{"compound": "amorphous InGaZnO4 (cooled at 3 K/ps)", "system": "O atom (neighbours Ga at 1.87 Å (which has 4 O), Zn at 1.99 Å (4 O), In at 2.04 Å (5 O)), defect-free, quenched sample 2, 1 eV broadening, energy scale calibrated to ZnO's measured peak", "method": "LAK with a full core hole on r2SCAN geometries", "remark": "not checked against measurements; a learned potential made the glass", "peak cross-section of the O K-edge absorption (1st of 2 peaks) [Mb]": 1.00, "peak cross-section of the O K-edge absorption (2nd of 2 peaks) [Mb]": 0.41}
{"compound": "surface decomposition of SiFI2* to SiI2* + F* on the Si termination of TaSi2(10-12)", "method": "rev-vdW-DF2", "remark": "this method missed its lab check", "activation barrier from the adsorbed reactant [eV]": 0.57}
{"compound": "monoclinic zirconium oxide", "space_group": "No. 14", "system": "substitutional In impurity at the Zr site, net spin 2 μB at charge +1 and 1 μB at charge 0", "method": "HISS + one-dimensional multiphonon theory with HSE06 coupling", "remark": "the same atoms are lower as another defect; the carrier changes its orbital on the way; the host also self-traps holes; from an extrapolated curve; near or past the s-wave limit, so it only shows fast capture; such values missed their lab check badly, and real capture can be far faster", "direct multiphonon capture cross-section at 300 K (hole capture at charge 0) [cm²]": 2.7e-14}
{"compound": "reaction cyclo[CH2CH2CHCHCH]* → CpH* + H* on Ru/Si-terminated CsCl-type RuSi(110)", "method": "RPBE//rev-vdW-DF2", "remark": "not checked against measurements", "reaction energy (each species adsorbed separately) [eV]": 0.14}
{"compound": "Ni replacing Si at the (101) twin boundary in NiSi with the MnP structure", "system": "one antisite atom per 1.01 nm²", "method": "PBEsol", "remark": "not checked against measurements; the fracture surfaces are metastable", "Rice-Wang change in the work of separation per antisite atom (negative if embrittling) (antisite atom at its most stable site on either fracture surface) [eV]": -0.72}
{"compound": "glassy HfO2", "system": "reaction Hf-O + HBr → Hf-Br + H-O of one molecule with one Hf-O bond, at one 2.08 Å bond picked for a low product, with the attacked Hf bonded to 6 O, and the leaving O to 3 Hf at angles of 111° and 139° to the bond", "method": "r2SCAN+rVV10", "remark": "this method missed its lab check on reaction energies; a learned potential made the glass; other bonds change too; the search is unsure in glasses with a metal; the molecule falls apart with no barrier", "reaction energy (from the free gas and the empty glass, negative if favourable) [eV]": -0.26}
{"compound": "beryllium–mercury neutral-atom pair in isolation", "system": "lowest electronic state found, spin-unrestricted", "method": "scalar-relativistic CCSD(T)", "remark": "unlike r2SCAN's", "net number of unpaired spins (0.9 Å apart)": 0.00, "net number of unpaired spins (1 Å apart)": 0.00, "net number of unpaired spins (1.1 Å apart)": 0.00, "net number of unpaired spins (1.2 Å apart)": 0.00, "net number of unpaired spins (1.3 Å apart)": 0.00, "net number of unpaired spins (1.4 Å apart)": 0.00}
{"compound": "O vacancy near the SiO2/Si(001) interface (model 2)", "system": "1.4 Å into the Si from interface 1, total charge 0, reaction: Si-Si + HF → Si-F + H-Si", "method": "r2SCAN+rVV10 + transition-state theory with a kT/h prefactor", "remark": "one path at one site in one model; may include a change elsewhere in the stack; not checked against measurements", "log10 of the zero-point-corrected forward rate per second (at 125 °C)": -3.6, "log10 of the zero-point-corrected forward rate per second (at 400 °C)": 3.4, "log10 of the zero-point-corrected reverse rate per second (at 125 °C)": -10.1, "log10 of the zero-point-corrected reverse rate per second (at 400 °C)": -0.4}